gaseous SnBr4, name: tin tetrabromide by ωB97X-D3(BJ) => Sn–Br interatomic distance (central atom to ligand) 2.422 Å, smallest ∠(Br–Sn–Br) 109 °, maximum Br–Sn–Br valence angle 110 °